- Cu (copper) (space group #225), Co-Cl complex formed by replacing two Cu atoms with one Co and one Cl, supercell with 108 lattice sites: r2SCAN pair separation r(Co–Cl) for the most stable structure identified 2.37 Å
- gaseous Si3Cl8, name: octachlorotrisilane: binary-encounter-Bethe (BEB) theory on G0W0 levels//ωB97X-D3(BJ) (remark: not checked against measurements) total ionisation cross section σ_ion for 12 eV electrons 0.294 Å², total ionisation cross section σ_ion for 15 eV electrons 4.03 Å², total ionisation cross section σ_ion for 20 eV electrons 12.8 Å², total ionisation cross section σ_ion for 30 eV electrons 24.5 Å², total ionisation cross section σ_ion for 50 eV electrons 33.4 Å², total ionisation cross section σ_ion for 70 eV electrons 34.7 Å²